Compound  Symmetry  Functional  Elastic stiffness coefficient c33 [GPa]  Elastic stiffness coefficient c44 [GPa]  Hill-averaged Poisson ratio  Isotropic aggregate VP [km/s]  Polycrystalline transverse sound velocity [km/s]  Elastic-constant Debye temperature TD [K]
LuAg₄  I4/m  GGA-PBEsol  130.3  61.94  0.341  3.758  1.847  235.4
Pt₄GeTe₅  R-3m  r²SCAN  135.7  70.85  0.318  3.814  1.969  234.1